Simulation summary

compound; space group; functional; DOS near EF (about ±0.4 eV) [states/eV per atom]
GeNiPd; P4/nmm; optB88-vdW; 0.230